{"formula": "α-LiErO2", "case": "electrons in the conduction band", "xc": "r2SCAN with spin–orbit coupling", "thermoelectric power (TEP) at 600 K with doping of 1e+18 per cubic centimetre [uV/K]": -486, "thermoelectric power (TEP) at 600 K with doping of 1e+19 per cubic centimetre [uV/K]": -291, "thermoelectric power (TEP) at 600 K with doping of 1e+20 per cubic centimetre [uV/K]": -120}
{"formula": "RhSeF", "sg": "P3m1", "xc": "HSE06 with spin–orbit coupling", "Seebeck coefficient α at 900 K without doping [uV/K]": -69}
{"formula": "Sc2VO4(AsO4)", "sg": "I-4m2", "case": "at 300 K", "xc": "r2SCAN", "frequency at 50% cumulative lattice thermal conductivity [cm-1]": 98, "frequency at 90% cumulative lattice thermal conductivity [cm-1]": 282}
{"formula": "Zn2Sn2Sb3P", "sg": "C2", "xc": "r2SCAN+rVV10", "constant-volume specific heat capacity at 298 K [kJ/(kg K)]": 0.247}
{"formula": "SrP2", "sg": "P2_1/c", "xc": "r2SCAN", "relative change in cell parameter a (%) for a relative volume change of 1%": 0.33, "Δb/b (%) per 1% ΔV/V": 0.43, "percent change in lattice parameter c per 1% change in volume": 0.31}
{"formula": "wurtzite zinc monosulfide", "sg": "P6_3mc", "xc": "HSE06", "ε_inf": 5.10, "index of refraction": 2.26, "birefringence magnitude": 0.022, "reflectance in the transparent region below the gap": 0.149, "clamped-ion polarisability [Å³ per formula unit]": 5.40, "measured": "ZnS (sphalerite, F-43m): refractive index 2.37 (at 589 nm, mineral); ZnS (wurtzite, P63mc): size of the birefringence 0.004 (single crystal, at 1400 nm); ZnS (zincblende, F-43m): electronic permittivity 5.14"}
{"formula": "K2TiSi6O15", "sg": "P-1", "xc": "r2SCAN", "ε_inf": 2.70, "ionic contribution to the dielectric constant": 5.16, "index of refraction": 1.64, "birefringence magnitude": 0.049, "reflectance in the transparent region below the gap": 0.059, "clamped-ion polarisability [Å³ per formula unit]": 27.5, "measured": "refractive index 1.668 (davanite, at 589 nm, greatest principal value)"}
{"formula": "CsRb2TlCl4", "sg": "P2/m", "xc": "r2SCAN+rVV10", "first moment of the normalized cesium partial phonon density of states [cm-1]": 61, "first moment of the normalized rubidium partial phonon density of states [cm-1]": 75, "first moment of the normalized thallium partial phonon density of states [cm-1]": 38, "first moment of the normalized chlorine partial phonon density of states [cm-1]": 112}
{"formula": "HgCdTeSe", "sg": "R3m", "case": "electrons in the conduction band", "xc": "HSE06 with spin–orbit coupling", "thermoelectric power (TEP) at 300 K with doping of 1e+18 per cubic centimetre [uV/K]": -115, "thermoelectric power (TEP) at 300 K with doping of 1e+19 per cubic centimetre [uV/K]": -43}
{"formula": "Ag2CoCr2S6", "sg": "C2/m", "xc": "r2SCAN", "phonon band center [cm-1]": 231, "Debye temperature from the mean lattice vibrational frequency [K]": 443, "largest frequency gap in the phonon band structure [cm-1]": 0, "energy of zero-point lattice vibrations [meV per atom]": 42.9, "constant-volume specific heat capacity at 298 K [kJ/(kg K)]": 0.426}
{"formula": "zinc tin diphosphide", "sg": "P-4m2", "xc": "r2SCAN", "maximum thickness-shear-mode (TSM) coupling coefficient k² [%]": 0.0, "thin-film piezo coefficient e31f (max.) [C/m²]": 0.02, "maximum energy harvesting figure of merit [GPa]": 0}
{"formula": "SrV2F6", "sg": "P-31m", "case": "at 300 K", "xc": "r2SCAN+U", "frequency at 50% cumulative lattice thermal conductivity for 100 nm grains [cm-1]": 66, "frequency at 90% cumulative lattice thermal conductivity for 100 nm grains [cm-1]": 160}
{"formula": "SrGe3S4", "sg": "Pm", "xc": "r2SCAN", "remark": "without LO-TO splitting", "highest-frequency Γ mode without LO–TO splitting [cm-1]": 356}
{"formula": "BaPd2P4", "sg": "I4/mmm", "xc": "r2SCAN", "root-mean-square Fermi velocity [×10⁶ m/s]": 0.52, "electron–phonon coupling-weighted log-average phonon energy ħω_log [meV]": 15, "α²F(ω)/ω-weighted RMS phonon energy [meV]": 25, "Eliashberg function moment 2∫ω α²F(ω) dω [meV²]": 240, "energy below which phonons contribute 50% of the EPC constant λ [meV]": 13, "maximum phonon energy [meV]": 59}
{"formula": "SrCuSb", "sg": "P63/mmc", "case": "at 300 K", "xc": "r2SCAN+rVV10", "frequency at 50% cumulative lattice thermal conductivity for 100 nm grains [cm-1]": 68, "frequency at 90% cumulative lattice thermal conductivity for 100 nm grains [cm-1]": 128}
{"formula": "KZnB3O6", "sg": "P-1", "xc": "r2SCAN", "energy above the ground-state hull [meV per atom]": 6, "cohesive energy of the solid [eV per atom]": 5.86, "crystal density [g/cm³]": 2.86}
{"formula": "germanium(IV) oxide", "sg": "C2", "case": "p-type conduction", "xc": "r2SCAN with spin–orbit coupling", "remark": "The holes are so heavy that they may hop rather than move in bands, which the calculation assumes", "thermoelectric power (TEP) at 900 K with doping of 1e+18 per cubic centimetre [uV/K]": 858, "thermoelectric power (TEP) at 900 K with doping of 1e+19 per cubic centimetre [uV/K]": 659, "thermoelectric power (TEP) at 900 K with doping of 1e+20 per cubic centimetre [uV/K]": 461, "thermoelectric power (TEP) at 900 K with doping of 1e+21 per cubic centimetre [uV/K]": 263}
{"formula": "Ba2Mg2Sb3", "sg": "C2/m", "xc": "r2SCAN with spin–orbit coupling", "remark": "The undoped crystal's own electrons and holes change the coefficient by 10 μV/K or more up to 10¹⁸ per cm³ at 600 K and up to 10¹⁹ at 900 K, and the second set's often at heavier doping and lower temperature too. Those values hang on the gap, and on giving electrons and holes the same relaxation time. r2SCAN usually makes a gap too narrow. HSE06 gives these bands a gap of 0.68 eV", "smallest principal value of intrinsic σ/τ at 300 K [×10¹⁸ per Ω m s]": 6.6e-05, "smallest principal value of intrinsic σ/τ at 600 K [×10¹⁸ per Ω m s]": 0.013, "smallest principal value of intrinsic σ/τ at 900 K [×10¹⁸ per Ω m s]": 0.079}
{"formula": "Ca3Lu4O9", "sg": "R3", "xc": "r2SCAN", "first moment of the normalized calcium partial phonon density of states [cm-1]": 214, "first moment of the normalized lutetium partial phonon density of states [cm-1]": 143, "first moment of the normalized oxygen partial phonon density of states [cm-1]": 386}
{"formula": "BiMg2ScO6", "sg": "R3", "case": "at 600 K", "xc": "r2SCAN", "κL [W/m·K]": 4.4, "lattice thermal conductivity without isotope scattering [W/m·K]": 4.4, "lattice thermal conductivity at a grain size of 100 nm [W/m·K]": 3.0, "phononic thermal diffusivity [mm²/s]": 1.3, "ρc_v [MJ/(m³ K)]": 3.34, "heat-capacity-weighted anharmonic linewidth (% of frequency)": 3.0}
{"formula": "Ga2TeSe4", "sg": "I4/m", "case": "electrons in the conduction band", "xc": "r2SCAN with spin–orbit coupling", "thermoelectric power (TEP) at 600 K with doping of 1e+18 per cubic centimetre [uV/K]": -645, "thermoelectric power (TEP) at 600 K with doping of 1e+19 per cubic centimetre [uV/K]": -448, "thermoelectric power (TEP) at 600 K with doping of 1e+20 per cubic centimetre [uV/K]": -260, "thermoelectric power (TEP) at 600 K with doping of 1e+21 per cubic centimetre [uV/K]": -112}
{"formula": "NiFe2(PO4)3", "sg": "R-3c", "case": "at 600 K", "xc": "r2SCAN+U", "median mean free path of heat-carrying phonons [nm]": 10, "median group speed of heat-conducting phonon modes [km s⁻¹]": 3.5, "median lifetime of heat-carrying phonons [ps]": 3.1}
{"formula": "SrCaZnSbAs", "sg": "Cmc2_1", "xc": "r2SCAN+rVV10", "Sr RMS displacement per axis at 298 K [angstrom]": 0.108, "Ca RMS displacement per axis at 298 K [angstrom]": 0.096, "Zn RMS displacement per axis at 298 K [angstrom]": 0.113, "Sb RMS displacement per axis at 298 K [angstrom]": 0.094, "As RMS displacement per axis at 298 K [angstrom]": 0.088}
{"formula": "ordered ZrSb0.5P0.5", "sg": "P6_3/mmc", "case": "electrons in the conduction band", "xc": "HSE06 with spin–orbit coupling", "thermoelectric power (TEP) at 600 K with doping of 1e+18 per cubic centimetre [uV/K]": -26, "thermoelectric power (TEP) at 600 K with doping of 1e+19 per cubic centimetre [uV/K]": -26, "thermoelectric power (TEP) at 600 K with doping of 1e+20 per cubic centimetre [uV/K]": -27, "thermoelectric power (TEP) at 600 K with doping of 1e+21 per cubic centimetre [uV/K]": -29}
{"formula": "ErS2", "sg": "P2_1/c", "case": "at 300 K", "xc": "r2SCAN", "cubic anharmonic force as a percentage of the harmonic force at classical thermal displacements": 15, "Γ_4ph as a percentage of Γ_total for heat-carrying phonons": 5, "coherence contribution to lattice thermal conductivity in percent": 7}
{"formula": "lutetium digermanate", "sg": "P4_12_12", "xc": "r2SCAN", "remark": "signs depend on the cell's orientation", "piezoelectric matrix element d14 (strain-charge form) [pC/N]": -2.1}
{"formula": "magnesium hafnate", "sg": "R3c", "xc": "r2SCAN", "Fröhlich polaron binding energy Ep (hole) [meV]": 403, "Fröhlich polaron binding energy Ep (electron) [meV]": 186}
{"formula": "Ba2CuZn2P3", "sg": "P6_3/mmc", "xc": "r2SCAN", "rms displacement of P along c at 298 K [angstrom]": 0.091, "root mean square atomic displacement (P, ⊥ c, 298 K) [angstrom]": 0.084}
{"formula": "ordered Ge0.5Si0.5", "sg": "Pmma", "xc": "r2SCAN", "ωLO,max [cm-1]": 371}
{"formula": "Ga5P3Se3", "sg": "Pmm2", "xc": "r2SCAN with spin–orbit coupling", "remark": "The undoped crystal's own electrons and holes change the coefficient by 10 μV/K or more up to 10¹⁸ per cm³ at 900 K, and the second set's often at heavier doping and lower temperature too. Those values hang on the gap, and on giving electrons and holes the same relaxation time. r2SCAN usually makes a gap too narrow. HSE06 gives these bands a gap of 1.58 eV", "electrical conductivity per relaxation time σ/τ of the undoped material at 600 K [×10¹⁸ per Ω m s]": 0.00017, "electrical conductivity per relaxation time σ/τ of the undoped material at 900 K [×10¹⁸ per Ω m s]": 0.0095}
{"formula": "AgCuFe2O4", "sg": "P-6m2", "case": "at 300 K", "xc": "r2SCAN+U", "κL along a in a single 100 nm grain [W/m·K]": 9.8, "lattice thermal conductivity along the b axis within a single 100 nm grain [W/m·K]": 9.8, "phonon thermal conductivity in the c direction inside one 100 nm grain [W/m·K]": 13}
{"formula": "Ba2VO(PO4)2", "sg": "C2/c", "case": "at 300 K", "xc": "r2SCAN+U", "frequency at 50% cumulative lattice thermal conductivity [cm-1]": 49, "frequency at 90% cumulative lattice thermal conductivity [cm-1]": 398}